{"compound": "SnN2H4F2", "space_group": "C2/m, monoclinic", "system": "free carriers (electrons)", "method": "HSE06 + SOC", "absolute Seebeck coefficient S(T = 600 K) at doping level N = 1e+18 cm⁻³ [μV K⁻¹]": -475, "absolute Seebeck coefficient S(T = 600 K) at doping level N = 1e+19 cm⁻³ [μV K⁻¹]": -280, "absolute Seebeck coefficient S(T = 600 K) at doping level N = 1e+20 cm⁻³ [μV K⁻¹]": -111}
{"compound": "yttrium niobium oxide (Y3NbO7)", "space_group": "P-1, triclinic", "system": "holes", "method": "HSE06 + SOC", "absolute Seebeck coefficient S(T = 600 K) at doping level N = 1e+18 cm⁻³ [μV K⁻¹]": 782, "absolute Seebeck coefficient S(T = 600 K) at doping level N = 1e+19 cm⁻³ [μV K⁻¹]": 584, "absolute Seebeck coefficient S(T = 600 K) at doping level N = 1e+20 cm⁻³ [μV K⁻¹]": 386, "absolute Seebeck coefficient S(T = 600 K) at doping level N = 1e+21 cm⁻³ [μV K⁻¹]": 195}